PBEsol gives Ti diffusion along the Σ7 (0001) twist grain boundary in hcp Ru (remark: the same calculation in r2SCAN missed its lab check) a segregation energy from its most stable site in bulk Ru (negative if bound) of -0.37 eV.